Simulation summary

compound	space group	theory	result
NaPt2AlO6	C2/m	r2SCAN+rVV10	volume per atom 12.3 Å³/atom
Na2MnO4	Cmcm	r2SCAN+U	volume per atom 13.4 Å³/atom
NaMnCrO4	P21/m	r2SCAN+rVV10	theoretical density 4.08 g cm⁻³; decomposition energy ΔEd (compound minus competing phases) -9 meV/atom; cohesion energy 5.08 eV atom⁻¹
KInS2	#122	HSEsol	total magnetic moment per atom 0.00 μB/atom
K2Na2SiSe4	#81	r2SCAN+rVV10	theoretical density 3.04 g cm⁻³; decomposition energy ΔEd (compound minus competing phases) 58 meV/atom; cohesion energy 3.34 eV atom⁻¹
Li3Zr4As5	#164	DFT-r2SCAN	total magnetic moment per atom 0.00 μB/atom
Cs2RaCaI6	#14	r2SCAN+rVV10	volume per atom 49.6 Å³/atom
MgMnS2	#51	r2SCAN+rVV10	formation energy per atom -1.37 eV atom⁻¹
Rb2AuSb	#63	DFT-PBE	theoretical density 5.16 g cm⁻³; decomposition energy ΔEd (compound minus competing phases) -68 meV/atom; cohesion energy 2.32 eV atom⁻¹
Co2(OH)3Cl	R-3m	PBEsol+DMFT at 600 K, paramagnetic	largest DMFT instantaneous on-site magnetic moment (z component) 2.90 Bohr magnetons; maximum persistent local magnetic moment along one axis in the paramagnetic state (DMFT) 2.9 Bohr magnetons; Eg (DMFT, paramagnetic) 4.2 eV
Mn9Se8Br2	P2	r2SCAN+rVV10	calculated smallest direct band-gap energy Eg,dir 2.09 eV
rutile-type cobalt fluoride	-	r2SCAN+rVV10	total magnetic moment per atom 0.00 μB/atom